First-principles data

C4H12Si (Pnma), at 8 GPa by non-SCC DFTB+LJ (tight binding) -> electron effective mass 4.36 mₑ
cubic LiNbIrTl (F-43m) by HSE12 -> electron effective mass 0.41 mₑ